Calculated properties

- V8C7 (space group P4332), dilute Lu solute: r2SCAN heat of solution of Lu on V's site 0.19 eV, heat of solution of Lu on V's site at saturation 1.43 eV, change of volume by one atom of Lu on V's site 7.8 Å³